Computed values

Cu2CdGeSe2Te2 (Fmm2), -1.6% axial strain in the [100] direction | DFT (r2SCAN) | longest distance from Te to its first shell of neighbours 2.807 Å | mean transverse strain 0.526 %
Pb2Li2STeF2 (P4mm), on the lattice of Ba2Li2STeF2 | rev-vdW-DF2 | median energy of the optical transitions 3.912 eV
AuGaClBr3 (P1) | PBEsol+D3 | hole mass (harmonic mean over directions) 1.071 m_e
In3AlN3P (P3m1) | rMS-RPBEl | density of states within about 0.2 eV of the Fermi level 0.086 states/eV per atom
MnFe14Si (Cmmm) | DFT (PBEsol) | lattice constant a 5.560 Å | lattice constant b 7.862 Å | lattice constant c 7.878 Å | density 8.340 g/cm³ | mean distance to the nearest neighbour 2.402 Å | shortest distance from Si to its first shell of neighbours 2.407 Å
KGeP (R3m) | hybrid DFT (HSE06) (remark: doubtful: it includes the strain energy of another functional's geometry) | energy of formation -0.3 eV/atom
Na2PbHfSe4 (P2/m) | DFT (r2SCAN) | volume 25 Å³/atom
MnF3 (Pm-3m), spins alternating (001) planes | OFR2 | net moment 0.0 μB/atom
WCo8 (I4/mmm) | WC | density of states within about 0.2 eV of the Fermi level 1.267 states/eV per atom | spin polarisation near the Fermi level -59.08 % | largest spin moment on one atom 1.342 μB
C2H6N4Se2 (P21/c), at 1.5 GPa | PET-MAD-S 1.6+D3(BJ) (machine-learned potential) | lowest optical phonon at the zone centre (negative if imaginary) 64.83 cm⁻¹
CO2 (Fm-3m) | DFT (PBEsol) | density of states within about 0.2 eV of the Fermi level 0.659 states/eV per atom | mean Fermi velocity 4.039 10⁵ m/s
ZnAl2B6 (P6_3/mmc) | hybrid DFT (HSE06) | calculated band gap 0.0 eV